WOI₂ adsorbed on the W (110) facet / rev-vdW-DF2 (remark: some starts fell apart, so it may be short-lived) / shortest bond between an W atom of the adsorbate and an W atom of the surface: 2.54 Å / smallest bond length between I of the adsorbate and W of the surface: 2.89 Å / smallest bond length between O of the adsorbate and W of the surface: 2.03 Å / maximum W–I bond distance in the adsorbate: 3.36 Å / intramolecular W–O bond length of the adsorbed species: 1.84 Å